Pd7InSb2 (I4/mmm) / optB88-vdW / density of states within about 0.4 eV of the Fermi level 0.341 states/eV per atom
Nb3Si2 (P4/mbm, no. 127), Sn_Nb (4-fold site), 1 out of 18 / TPSS (remark: doubtful: it includes the strain energy of another functional's geometry) / substitution energy 1.79 eV
In2Se (P-3m1, no. 164), (10-10) surface, thickness t = 10.5 Å / HSE / theoretical band gap 0.00 eV
Hg3S2Se (P3m1) / rMS-RPBEl (remark: doubtful: it includes the strain energy of another functional's geometry) / energy of formation -0.08 eV per atom
AgCu5P (P4/mmm, no. 123) / r²SCAN / density of states within about 0.4 eV of the Fermi level 0.321 states/eV per atom
Hf2NbZr3GeSi2 (Amm2, no. 38) / r²SCAN / energy of formation -0.64 eV per atom
ordered Sn0.6Si0.1Ge0.3 (Imm2, no. 44) / PET-OMAD-S (machine-learned potential) / longitudinal speed of sound in a polycrystal 3.764 km/s / transverse speed of sound in a polycrystal 1.981 km/s / elastic Debye temperature 213.8 K
Ti3Pd5 (P4/mmm), Cd substituting for Pd (next to 5 Pd and 5 Ti), 20% Cd / r²SCAN / lattice constant a 3.309 Å / lattice constant c 11.69 Å / mean distance from the doped site to its 10 nearest neighbours 2.881 Å / change in volume per atom 4.221 %
zinc-blende BP, (110) surface, thickness t = 19.2 Å / DFT-LDA / ionization potential 5.67 eV
WCo2Ni (P4/mmm, no. 123), Pd_Ni, 1 out of 8 / HISS (remark: doubtful: the average over energy may be far from the value at the Fermi level itself, and can even change the other way) / density of states within about 0.4 eV of the Fermi level 0.380 states/eV per atom
Sr6Hf6HO17 (I422, no. 97) / r²SCAN (remark: doubtful: the moment doesn't fit the electron count, so bands are partly filled on this k-mesh) / largest spin moment on one atom 0.061 μB
Mo2SSe2Te (P-6m2, no. 187), neutral V_Mo (next to 3 Se and 3 Te), relative to the pure elements, supercell of 36 atoms / r²SCAN+rVV10 / defect formation energy 4.13 eV
CrPd14Te (P4/mmm, no. 123), neutral Cr_Pd (site 2 of 5), relative to the pure elements, supercell of 32 atoms / r²SCAN (remark: doubtful: it includes the strain energy of another functional's geometry) / defect formation energy 2.20 eV
Rh2ZnIn2 (P4/mbm, no. 127), neutral V_In, relative to the pure elements, supercell of 30 atoms / DFT-LDA (remark: doubtful: it includes the strain energy of another functional's geometry) / defect formation energy 2.53 eV
BaPtCu (P-6m2, no. 187), Sr_Ba, 1 out of 8 / DFT-LDA / density of states within about 0.4 eV of the Fermi level 0.434 states/eV per atom
La2Fe2Al2C (C2/m, no. 12), Lu_La, 1 out of 8 / HSE / density of states within about 0.4 eV of the Fermi level 0.360 states/eV per atom
CsAsH (C2/m, no. 12), (010) surface, thickness t = 5.6 Å / HSE / electron affinity 0.75 eV
Ti4BTe2 (I4/m, no. 87), neutral Ti_Te, 28-atom supercell / r²SCAN / mean outward shift of the defect site's first shell of neighbours -0.066 Å / largest shift of a host atom 0.391 Å
RhAl2Cu2 (P4/m, no. 83) / GGA-PBEsol / energy of formation -0.44 eV per atom
Y6Cu6In2Ge (C2/m) / PET-OMAD-S (machine-learned potential) / bulk modulus 74 GPa
Mn4AlSnC2 (P-6m2, no. 187), neutral V_Al, 32-atom supercell / r²SCAN+rVV10 (remark: not the ground state) / density of states within about 0.4 eV of the Fermi level 0.520 states/eV per atom / spin polarisation near the Fermi level -31.92 % / largest spin moment on one atom 2.725 μB
NiAl5 (P-3m1) / MACE-MPA-0 (machine-learned potential) / shear modulus (Hill average) 32.17 GPa / Young's modulus (Hill average) 86.34 GPa / elastic constant C11 128.0 GPa / elastic constant C12 71.83 GPa / elastic constant C13 68.05 GPa / elastic constant C33 147.2 GPa
Fe2HfF8 (I-42m), (110) surface, 7.0 Å film / PBEsol+U / largest spin moment on one atom 3.775 μB
ZrSiTe (P4/nmm, no. 129), isolated sheet, 2-layer-thick film / DFT-LDA / cleavage energy 0.43 J/m²